{"formula": "AgCrF4", "sg": "Pmna", "xc": "r²SCAN+U", "mean Bader charge on silver atoms [e]": 0.82, "mean Bader charge on chromium atoms [e]": 2.08, "mean Bader charge on fluorine atoms [e]": -0.72}
{"formula": "Mn3ZnF8", "sg": "#21", "xc": "r²SCAN+U", "mean Bader charge on zinc atoms [e]": 1.50, "mean Bader charge on manganese atoms [e]": 1.66, "mean Bader charge on fluorine atoms [e]": -0.81}